BEEF-vdW predicts that a Heusler GaNi2Zr(110) slab (#225) (4.3-Å-thick slab) has a work function of 4.01 eV.

AM05 predicts that Cd_Mg in hexagonal CHf2Mg (#194) (1 out of 8) has a density of states within about 0.4 eV of the Fermi level of 0.640 states/eV per atom.